{"compound": "CsKAu2S4", "space_group": "#128", "system": "element: K", "method": "PET-MAD, harmonic, on a structure that the potential relaxed and DFT didn't", "root-mean-square displacement of K along one axis at 298 K by a learned potential [Å]": 0.187}